DFT results

According to r2SCAN, Ruddlesden-Popper distrontium titanate [I4/mmm] has a ΔE_f of -3.35 eV/atom. When Sr2TiO4 (I4/mmm) is measured, the formation enthalpy is -2287.8 kJ/mol (tetragonal, 298 K).
At the r2SCAN+rVV10 level, orthorhombic BeMgSe2 [Pna21] shows a ΔE_f of -1.16 eV/atom.